Computed values

At the PBE level, cubic perovskite CaHfO3 [Pm-3m] (at 9 GPa) (remark: doubtful) shows a hole mass (harmonic mean over directions) of 1.264 m_e.